{"formula": "CuLi4", "sg": "I4/mmm", "xc": "MACE-MPA-0 (machine-learned potential)", "isotropic shear modulus μ (Hill approximation) [GPa]": 7.97, "Young's modulus (Voigt–Reuss–Hill average) [GPa]": 20.96, "stiffness matrix element C11 [GPa]": 33.11, "stiffness matrix element C12 [GPa]": 6.79, "stiffness matrix element C13 [GPa]": 17.09, "stiffness matrix element C33 [GPa]": 21.15}
{"formula": "Cs2Mg2SbBi", "sg": "P4mm", "xc": "PET-OMat-S (machine-learned potential)", "isotropic shear modulus μ (Hill approximation) [GPa]": 10.84, "Young's modulus (Voigt–Reuss–Hill average) [GPa]": 26.31, "stiffness matrix element C11 [GPa]": 38.79, "stiffness matrix element C12 [GPa]": 6.81, "stiffness matrix element C13 [GPa]": 9.14, "stiffness matrix element C33 [GPa]": 17.85}
{"formula": "SrBaSi4", "sg": "C2221", "xc": "DFT-PBEsol", "isotropic shear modulus μ (Hill approximation) [GPa]": 34.66, "Young's modulus (Voigt–Reuss–Hill average) [GPa]": 87.29, "highest Gamma-point phonon wavenumber of the calculated cell [1/cm]": 405.0, "ΔE_mix vs. P4332 BaSi2 and P4332 SrSi2 [meV/atom]": 0.412, "Voigt-Reuss-Hill Poisson ratio ν_VRH": 0.259, "polycrystalline P-wave velocity [km s⁻¹]": 5.206}
{"formula": "NbNi2", "sg": "Cmcm", "xc": "MACE-MPA-0 (machine-learned potential)", "isotropic shear modulus μ (Hill approximation) [GPa]": 67.99, "Young's modulus (Voigt–Reuss–Hill average) [GPa]": 179.7, "Voigt-Reuss-Hill Poisson ratio ν_VRH": 0.321, "polycrystalline P-wave velocity [km s⁻¹]": 5.445, "transverse elastic wave velocity in the polycrystal [km s⁻¹]": 2.795, "θ_D from the mean sound velocity [K]": 392.6}
{"formula": "Ru2W2Ta", "sg": "I4/mmm", "xc": "MACE-MPA-0 (machine-learned potential)", "isotropic shear modulus μ (Hill approximation) [GPa]": 46.17, "Young's modulus (Voigt–Reuss–Hill average) [GPa]": 130.7, "stiffness matrix element C11 [GPa]": 275.1, "stiffness matrix element C12 [GPa]": 263.9, "stiffness matrix element C13 [GPa]": 228.1, "stiffness matrix element C33 [GPa]": 324.0}
{"formula": "SnZnCu2SeSTe2", "sg": "Cm", "xc": "MACE-MPA-0 (machine-learned potential)", "isotropic shear modulus μ (Hill approximation) [GPa]": 18.19, "Young's modulus (Voigt–Reuss–Hill average) [GPa]": 48.52, "Voigt-Reuss-Hill Poisson ratio ν_VRH": 0.334, "polycrystalline P-wave velocity [km s⁻¹]": 3.655, "transverse elastic wave velocity in the polycrystal [km s⁻¹]": 1.826, "θ_D from the mean sound velocity [K]": 206.5}
{"formula": "Al2Pt5Sc", "sg": "I4/mmm", "xc": "PET-OMat-S (machine-learned potential)", "isotropic shear modulus μ (Hill approximation) [GPa]": 82.67, "Young's modulus (Voigt–Reuss–Hill average) [GPa]": 216.2, "stiffness matrix element C11 [GPa]": 270.9, "stiffness matrix element C12 [GPa]": 142.4, "stiffness matrix element C13 [GPa]": 151.9, "stiffness matrix element C33 [GPa]": 255.0}
{"formula": "Fe2RuCoSr2Si4", "sg": "C222", "xc": "MACE-MPA-0 (machine-learned potential)", "isotropic shear modulus μ (Hill approximation) [GPa]": 57.40, "Young's modulus (Voigt–Reuss–Hill average) [GPa]": 137.2, "Voigt-Reuss-Hill Poisson ratio ν_VRH": 0.196, "polycrystalline P-wave velocity [km s⁻¹]": 5.324, "transverse elastic wave velocity in the polycrystal [km s⁻¹]": 3.276, "θ_D from the mean sound velocity [K]": 415.6}
{"formula": "Cd2CaRb2O4", "sg": "C2/m", "xc": "DFT-PBEsol", "isotropic shear modulus μ (Hill approximation) [GPa]": 26.50, "Young's modulus (Voigt–Reuss–Hill average) [GPa]": 67.34, "Voigt-Reuss-Hill Poisson ratio ν_VRH": 0.270, "polycrystalline P-wave velocity [km s⁻¹]": 4.104, "transverse elastic wave velocity in the polycrystal [km s⁻¹]": 2.303}
{"formula": "HfRu2Ge", "sg": "P4/mmm", "xc": "GAM", "isotropic shear modulus μ (Hill approximation) [GPa]": 127.9, "Young's modulus (Voigt–Reuss–Hill average) [GPa]": 318.1, "stiffness matrix element C11 [GPa]": 357.2, "stiffness matrix element C12 [GPa]": 120.0, "stiffness matrix element C13 [GPa]": 139.5, "stiffness matrix element C33 [GPa]": 347.3}
{"formula": "Pt3Sc2Ca", "sg": "P4/mmm", "xc": "MACE-MPA-0 (machine-learned potential)", "isotropic shear modulus μ (Hill approximation) [GPa]": 36.30, "Young's modulus (Voigt–Reuss–Hill average) [GPa]": 96.24, "stiffness matrix element C11 [GPa]": 123.1, "stiffness matrix element C12 [GPa]": 72.08, "stiffness matrix element C13 [GPa]": 72.15, "stiffness matrix element C33 [GPa]": 151.9}
{"formula": "OsMn2Si", "sg": "Pmmm", "xc": "PET-OMat-S (machine-learned potential)", "isotropic shear modulus μ (Hill approximation) [GPa]": 134.6, "Young's modulus (Voigt–Reuss–Hill average) [GPa]": 321.6, "Voigt-Reuss-Hill Poisson ratio ν_VRH": 0.194, "polycrystalline P-wave velocity [km s⁻¹]": 5.670, "transverse elastic wave velocity in the polycrystal [km s⁻¹]": 3.493, "θ_D from the mean sound velocity [K]": 496.4}
{"formula": "SnMg2GeS6", "sg": "R3", "xc": "SevenNet-l3i5 (machine-learned potential)", "isotropic shear modulus μ (Hill approximation) [GPa]": 24.79, "Young's modulus (Voigt–Reuss–Hill average) [GPa]": 66.20, "stiffness matrix element C11 [GPa]": 113.7, "stiffness matrix element C12 [GPa]": 59.64, "stiffness matrix element C13 [GPa]": 40.06, "stiffness matrix element C33 [GPa]": 101.3}
{"formula": "Ti2ZrS3H3Br3", "sg": "Cm", "xc": "PET-OMat-S+D3(BJ) (machine-learned potential)", "isotropic shear modulus μ (Hill approximation) [GPa]": 28.37, "Young's modulus (Voigt–Reuss–Hill average) [GPa]": 72.36, "highest Gamma-point phonon wavenumber of the calculated cell [1/cm]": 1305, "ΔE_mix vs. R3m ZrSHBr and R3m TiSHBr [meV/atom]": 13.15, "Voigt-Reuss-Hill Poisson ratio ν_VRH": 0.275}
{"formula": "Ca4PSbBr2", "sg": "P2/m", "xc": "PET-OMAD-S (machine-learned potential)", "isotropic shear modulus μ (Hill approximation) [GPa]": 18.41, "Young's modulus (Voigt–Reuss–Hill average) [GPa]": 46.49, "Voigt-Reuss-Hill Poisson ratio ν_VRH": 0.263, "polycrystalline P-wave velocity [km s⁻¹]": 4.071, "transverse elastic wave velocity in the polycrystal [km s⁻¹]": 2.309, "θ_D from the mean sound velocity [K]": 250.4}
{"formula": "Na2KAs", "sg": "Pmmn", "xc": "PET-OMat-S (machine-learned potential)", "isotropic shear modulus μ (Hill approximation) [GPa]": 9.01, "Young's modulus (Voigt–Reuss–Hill average) [GPa]": 22.49, "highest Gamma-point phonon wavenumber of the calculated cell [1/cm]": 205.2, "Voigt-Reuss-Hill Poisson ratio ν_VRH": 0.248, "polycrystalline P-wave velocity [km s⁻¹]": 3.526, "transverse elastic wave velocity in the polycrystal [km s⁻¹]": 2.042}
{"formula": "pyrite-type SnN2", "xc": "DFT-r2SCAN", "isotropic shear modulus μ (Hill approximation) [GPa]": 158.6, "Young's modulus (Voigt–Reuss–Hill average) [GPa]": 380.8, "stiffness matrix element C11 [GPa]": 413.8, "stiffness matrix element C12 [GPa]": 111.3, "stiffness matrix element C44 [GPa]": 163.6}
{"formula": "InKO2", "sg": "P63/mmc", "xc": "SevenNet-0 (machine-learned potential)", "isotropic shear modulus μ (Hill approximation) [GPa]": 39.40, "Young's modulus (Voigt–Reuss–Hill average) [GPa]": 102.2, "stiffness matrix element C11 [GPa]": 162.3, "stiffness matrix element C12 [GPa]": 70.94, "stiffness matrix element C13 [GPa]": 37.86, "stiffness matrix element C33 [GPa]": 145.9}
{"formula": "TlZrS2Cl", "sg": "P21/m", "xc": "DFT-PBEsol", "isotropic shear modulus μ (Hill approximation) [GPa]": 12.16, "Young's modulus (Voigt–Reuss–Hill average) [GPa]": 32.06, "highest Gamma-point phonon wavenumber of the calculated cell [1/cm]": 321.0, "Voigt-Reuss-Hill Poisson ratio ν_VRH": 0.318, "polycrystalline P-wave velocity [km s⁻¹]": 2.989, "transverse elastic wave velocity in the polycrystal [km s⁻¹]": 1.543}
{"formula": "CuNaS", "sg": "P-6m2", "xc": "DFT-PBEsol", "isotropic shear modulus μ (Hill approximation) [GPa]": 25.92, "Young's modulus (Voigt–Reuss–Hill average) [GPa]": 66.80, "stiffness matrix element C11 [GPa]": 150.2, "stiffness matrix element C12 [GPa]": 72.10, "stiffness matrix element C13 [GPa]": 14.30}
{"formula": "MoWCdSrO8", "sg": "I-4", "xc": "DFT-PBEsol", "isotropic shear modulus μ (Hill approximation) [GPa]": 23.54, "Young's modulus (Voigt–Reuss–Hill average) [GPa]": 64.60, "stiffness matrix element C11 [GPa]": 134.0, "stiffness matrix element C12 [GPa]": 67.84, "stiffness matrix element C13 [GPa]": 60.10}
{"formula": "AlIrF6", "sg": "R-3", "xc": "DFT (LDA)", "isotropic shear modulus μ (Hill approximation) [GPa]": 43.98, "Young's modulus (Voigt–Reuss–Hill average) [GPa]": 108.6, "highest Gamma-point phonon wavenumber of the calculated cell [1/cm]": 676.8, "ΔE_mix vs. R-3c IrF3 and R-3c AlF3 [meV/atom]": 49.08, "transverse elastic wave velocity in the polycrystal [km s⁻¹]": 2.578, "θ_D from the mean sound velocity [K]": 389.1}
{"formula": "Ti2HfBa3O9", "sg": "P-3m1", "xc": "MACE-MPA-0 (machine-learned potential)", "isotropic shear modulus μ (Hill approximation) [GPa]": 98.89, "Young's modulus (Voigt–Reuss–Hill average) [GPa]": 246.9, "stiffness matrix element C11 [GPa]": 300.9, "stiffness matrix element C12 [GPa]": 99.50, "stiffness matrix element C13 [GPa]": 92.10, "stiffness matrix element C33 [GPa]": 302.5}
{"formula": "AlGa4Sb3As2", "sg": "Imm2", "xc": "MACE-MPA-0 (machine-learned potential)", "isotropic shear modulus μ (Hill approximation) [GPa]": 26.54, "Young's modulus (Voigt–Reuss–Hill average) [GPa]": 68.07, "Voigt-Reuss-Hill Poisson ratio ν_VRH": 0.282, "H_V (empirical estimate) [GPa]": 4.008, "polycrystalline P-wave velocity [km s⁻¹]": 4.188, "transverse elastic wave velocity in the polycrystal [km s⁻¹]": 2.307}
{"formula": "Ga4MgO7", "sg": "C2/c", "xc": "MACE-MPA-0+D3(BJ) (machine-learned potential)", "isotropic shear modulus μ (Hill approximation) [GPa]": 44.11, "Young's modulus (Voigt–Reuss–Hill average) [GPa]": 116.8, "Voigt-Reuss-Hill Poisson ratio ν_VRH": 0.324, "polycrystalline P-wave velocity [km s⁻¹]": 6.063, "transverse elastic wave velocity in the polycrystal [km s⁻¹]": 3.094, "θ_D from the mean sound velocity [K]": 445.1}
{"formula": "Hg3Zn3S4Te2", "sg": "Cm", "xc": "PET-OMat-S (machine-learned potential)", "isotropic shear modulus μ (Hill approximation) [GPa]": 18.85, "Young's modulus (Voigt–Reuss–Hill average) [GPa]": 50.04, "highest Gamma-point phonon wavenumber of the calculated cell [1/cm]": 284.3, "Voigt-Reuss-Hill Poisson ratio ν_VRH": 0.327, "polycrystalline P-wave velocity [km s⁻¹]": 3.453, "transverse elastic wave velocity in the polycrystal [km s⁻¹]": 1.750}
{"formula": "Ca2HgF6", "sg": "Immm", "xc": "DFT (LDA)", "isotropic shear modulus μ (Hill approximation) [GPa]": 39.22, "Young's modulus (Voigt–Reuss–Hill average) [GPa]": 105.4, "Voigt-Reuss-Hill Poisson ratio ν_VRH": 0.343, "polycrystalline P-wave velocity [km s⁻¹]": 5.414, "transverse elastic wave velocity in the polycrystal [km s⁻¹]": 2.645}
{"formula": "chalcopyrite BeSnAs2", "sg": "I-42d", "xc": "DFT-PBEsol", "isotropic shear modulus μ (Hill approximation) [GPa]": 42.56, "Young's modulus (Voigt–Reuss–Hill average) [GPa]": 105.3, "stiffness matrix element C11 [GPa]": 106.8, "stiffness matrix element C12 [GPa]": 48.83, "stiffness matrix element C13 [GPa]": 45.71}
{"formula": "Mg4S2SeTe", "sg": "Amm2", "xc": "PET-OMat-S+D3(BJ) (machine-learned potential)", "isotropic shear modulus μ (Hill approximation) [GPa]": 13.76, "Young's modulus (Voigt–Reuss–Hill average) [GPa]": 37.81, "Voigt-Reuss-Hill Poisson ratio ν_VRH": 0.374, "polycrystalline P-wave velocity [km s⁻¹]": 4.787, "transverse elastic wave velocity in the polycrystal [km s⁻¹]": 2.145, "θ_D from the mean sound velocity [K]": 244.6}
{"formula": "LaAsO3", "sg": "R3m", "xc": "DFT-PBEsol", "isotropic shear modulus μ (Hill approximation) [GPa]": 12.39, "Young's modulus (Voigt–Reuss–Hill average) [GPa]": 34.41, "stiffness matrix element C11 [GPa]": 124.4, "stiffness matrix element C12 [GPa]": 93.73, "stiffness matrix element C13 [GPa]": 42.72}
{"formula": "Zn4Hg2S3Te3", "sg": "P3m1", "xc": "DFT-PBEsol", "isotropic shear modulus μ (Hill approximation) [GPa]": 18.67, "Young's modulus (Voigt–Reuss–Hill average) [GPa]": 50.29, "stiffness matrix element C11 [GPa]": 80.52, "stiffness matrix element C12 [GPa]": 41.74, "stiffness matrix element C13 [GPa]": 36.48, "stiffness matrix element C33 [GPa]": 104.8}
{"formula": "SnMg4Ge", "sg": "P4/mmm", "xc": "DFT-PBEsol", "isotropic shear modulus μ (Hill approximation) [GPa]": 33.30, "Young's modulus (Voigt–Reuss–Hill average) [GPa]": 81.09, "highest Gamma-point phonon wavenumber of the calculated cell [1/cm]": 310.2, "ΔE_mix vs. Fm-3m Mg2Ge and Fm-3m Mg2Sn [meV/atom]": 14.89, "Voigt-Reuss-Hill Poisson ratio ν_VRH": 0.217, "polycrystalline P-wave velocity [km s⁻¹]": 5.202}